| compound | symmetry | case | functional | result |
|---|---|---|---|---|
| Sc₂Pt₅Zn | Pbam | - | r2SCAN meta-GGA | colour CIELAB (L*) 83; colour CIELAB (a*) -2; colour CIELAB (b*) 0.00; colour CIELAB (C*) 2 |
| SrCrSn(PO₄)₃ | R-3 | tin-119 Mössbauer spectra | r2SCAN meta-GGA | isomer shift against CaSnO3 or SnO2 (Sn) -0.25 mm/s; quadrupole splitting (Sn) 0.11 mm/s; field gradient Vzz (Sn) -1.28 ×10²¹ V/m²; field gradient's asymmetry (Sn) 0.00 |
| Hf₂Rh₂Cu₂InAl | P-4m2 | - | r2SCAN meta-GGA | mean Bader charge (Hf) 1.63 e; mean Bader charge (Rh) -1.80 e; mean Bader charge (Cu) -0.61 e; mean Bader charge (In) 0.14 e; mean Bader charge (Al) 1.43 e |
| Cu10MgO2(PO4)6 | P-1 | - | r2SCAN meta-GGA | theoretical least direct gap 1.22 eV |
| Sr2TcO3N | Cmcm | - | r2SCAN meta-GGA | hole mass (along c) 0.24 m_e; hole mass (along b) 1.2 m_e; hole mass (along a) 11 m_e |
| Hf₄AuC₂ | Cmcm | - | r2SCAN meta-GGA | states at the Fermi level 0.38 per eV per atom |
| ZrMn₆Sn₆ | P6/mmm | - | r2SCAN meta-GGA | electrons per atom (filled shells, Sn 5p) 3.0; band centre from the Fermi level (filled shells, Sn 5p) -3.35 eV |
| SrNiIrAs₂ | I-4m2 | - | r2SCAN meta-GGA | site moments (Ni) 0.59 μB; site moments (Ir) 0.26 μB |
| LaRhAl₆ | P4/mmm | - | r2SCAN meta-GGA | width of hyperbolic range 0.00 eV; mean interband ε2 from 800 to 2500 nm 38 |
| Tl₅BrF₄ | C2/m | - | r2SCAN+rVV10 shifted to the HSE06 gap | theoretical onset above band gap 0.30 eV; onset of direct absorption at 10 per μm 3.43 eV; direct absorption at 589 nm 0.00 per μm; efficiency of an ideal solar cell 0.5 μm thick by direct absorption 6.7 % |
| Pd₈Bi₂As | P4/mmm | - | r2SCAN meta-GGA | bulk modulus 142 GPa |
| Na2LiUS4 | P2/m | - | r2SCAN meta-GGA | energy above hull 20 meV/atom; cohesive energy 4.20 eV/atom; density 4.06 g/cm³; formation energy with spin-orbit coupling -1.588 eV/atom |
| PtAuF6 | C2/c | - | r2SCAN shifted to the HSE06 gap | theoretical onset above band gap 0.00 eV; onset of direct absorption at 10 per μm 2.04 eV; efficiency of an ideal solar cell 0.5 μm thick by direct absorption 22.6 % |
| Rb₅Cr₂S₆ | C2/c | - | r2SCAN+rVV10 | mean Bader charge (Rb) 0.82 e; mean Bader charge (Cr) 1.34 e; mean Bader charge (S) -1.13 e |
| ScZrTa2C4 | I4/mmm | - | r2SCAN meta-GGA | absorption of a small sphere in water (400 to 700 nm) 12 μm²/μm³; absorption of a small sphere in water (700 to 1350 nm) 10 μm²/μm³ |
| Nb7Au | P4/mmm | - | r2SCAN meta-GGA | bulk modulus 182 GPa |
| Mg₂CoRuGe₂ | Ibam | ruthenium-99 Mössbauer spectra | r2SCAN meta-GGA | isomer shift against Ru metal (Ru) -0.41 mm/s; quadrupole coupling (Ru) 0.58 mm/s; field gradient Vzz (Ru) 7.52 ×10²¹ V/m²; field gradient's asymmetry (Ru) 0.78 |
| LaMg₂Ga₆ | Immm | - | r2SCAN meta-GGA | shear modulus 34.5 GPa; Young's modulus 87.8 GPa; Poisson ratio 0.27; density 5.45 g/cm³; hydrostatic bulk modulus 64.0 GPa; universal anisotropy index 0.43 |
| Ca₅CuAg₂ | Pbam | - | r2SCAN meta-GGA | absorption of a small sphere in water (400 to 700 nm) 55 μm²/μm³; absorption of a small sphere in water (700 to 1350 nm) 4.6 μm²/μm³ |
| Ba₂MnPd₄As₃ | P-4m2 | - | r2SCAN meta-GGA | volume 21 Å³ per atom |
| Y₅Ag₂Si₂ | Cmce | - | r2SCAN meta-GGA | mean Bader basin volume (Y) 17.6 Å³; mean Bader basin volume (Ag) 36.0 Å³; mean Bader basin volume (Si) 30.5 Å³ |
| La₃NiAl₂O₉ | P321 | - | HSE06 hybrid DFT | sizes of the largest moments within atomic spheres (Ni) 1.16 μB; sizes of the largest moments within atomic spheres (O) 0.15 μB |
| Zn2SnSiN4 | Pmn21 | - | r2SCAN shifted to the HSE06 gap | refractive index at 589 nm (along a) 2.36; refractive index at 589 nm (along b) 2.32; refractive index at 589 nm (along c) 2.37 |
| Sc4AsSe4 | I4/m | - | r2SCAN meta-GGA | elastic constant (C16) -12.2 GPa |